HSE06+SOC predicts that electron transport in β-BaZrP₂O₈ has a highest power factor over relaxation time (300 K) of 4.3 ×10¹⁰ W/(m K² s), a highest power factor over relaxation time (600 K) of 11 ×10¹⁰ W/(m K² s) and a highest power factor over relaxation time (900 K) of 17 ×10¹⁰ W/(m K² s). r2SCAN+SOC gives holes in Ca2TiO4 (I4/mmm) a highest power factor over relaxation time (300 K) of 14 ×10¹⁰ W/(m K² s), a highest power factor over relaxation time (600 K) of 34 ×10¹⁰ W/(m K² s) and a highest power factor over relaxation time (900 K) of 50 ×10¹⁰ W/(m K² s).